amorphous SiO2 with 4.1 OH per nm², reaction [C4H12NSi]* + CoCp(CO)2 → [C4H12NSi]Co(C5H5)(CO)* + CO (CoCp(CO)2 = dicarbonyl(cyclopentadienyl)cobalt) at a full inhibitor layer of bis(dimethylamino)dimethylsilane (bound by SiMe2(NMe2)2 + H* → SiC4H12N* + C2H7N; 2.1 per nm²), less one molecule per cell,, 1.45 nm² cell, gas at 10 Pa | transition-state theory on optB88-vdW//r²SCAN+rVV10 (remark: not checked against measurements; one patch of a glass that a learned potential made; the reference layer relaxed to a lower form; the slab has a lower form; with estimated vibrations) | log10 of the net rate per site in s⁻¹, ignoring competing reactions (150 °C): -13.5 | log10 of the net rate per site in s⁻¹, ignoring competing reactions (250 °C): -11.0 | log10 of the net rate per site in s⁻¹, ignoring competing reactions (350 °C): -9.3
amorphous Si$_3$N$_4$ with 4.3 NH$_2$ and 4.3 NH per 100 Å² of surface, reaction N-H* + HfCp(NMe2)3 → N-Hf(C5H5)(NMe2)2* + HNMe2 (HfCp(NMe2)3 = (cyclopentadienyl)tris(dimethylamido)hafnium), 1.16 nm² slab cell, gas phase at 10 Pa | transition-state theory on r²SCAN+rVV10 (remark: this method missed its lab check on sticking probabilities; a lower, reacted state exists; its edge-sharing tetrahedra may be unusually reactive; one patch of a glass that a learned potential made; the slab has a lower form) | log10 of the net rate per site in s⁻¹, ignoring competing reactions (150 °C): 1.5 | log10 of the net rate per site in s⁻¹, ignoring competing reactions (250 °C): 0.4 | log10 of the net rate per site in s⁻¹, ignoring competing reactions (350 °C): -0.4 | log10 of the net rate per site in s⁻¹, ignoring competing reactions (450 °C): -0.9
clean (111) surface of copper, reaction [C5H4N]* + Ru(chd)(CO)3 → [C5H4N]Ru(chd)(CO)2* + CO (Ru(chd)(CO)3 = tricarbonyl(1,3-cyclohexadiene)ruthenium) at a full inhibitor layer of pyridine (bound by pyridine → C5H4N* + ½ H2; 4.7 per nm²), 1.48 nm² slab cell, gas phase at 10 Pa | transition-state theory on rev-vdW-DF2//r²SCAN+rVV10 (remark: not checked against measurements; a surface atom is drawn up, over an unknown barrier; from a constrained structure, not a true saddle; the final products' energy is unknown; with estimated vibrations) | log10 of the net rate per site in s⁻¹, ignoring competing reactions (150 °C): -35.5 | log10 of the net rate per site in s⁻¹, ignoring competing reactions (250 °C): -28.7 | log10 of the net rate per site in s⁻¹, ignoring competing reactions (350 °C): -24.1
amorphous HfO$_2$ with 6.7 OH/nm², reaction O-H* + HfCp(NMe2)3 → O-Hf(C5H5)(NMe2)2* + HNMe2 (HfCp(NMe2)3 = (cyclopentadienyl)tris(dimethylamido)hafnium) at a full inhibitor layer of acetic acid (bound by AcOH + OH* → C2H3O2* + H2O; 6.7 per nm²), less one molecule per cell,, 1.19 nm² slab cell, gas phase at 10 Pa | transition-state theory on HSE06-D3(BJ)//r²SCAN+rVV10 (remark: not checked against measurements; a surface atom is drawn up, over an unknown barrier; from a constrained structure, not a true saddle; one patch of a glass that a learned potential made; other bonds change too; the inhibitors move aside, over an unknown barrier; the separated products may be too high; the top may be a constrained point on the way into the layer; with estimated vibrations) | log10 of the net rate per site in s⁻¹, ignoring competing reactions (150 °C): -23.9 | log10 of the net rate per site in s⁻¹, ignoring competing reactions (250 °C): -20.7 | log10 of the net rate per site in s⁻¹, ignoring competing reactions (350 °C): -18.5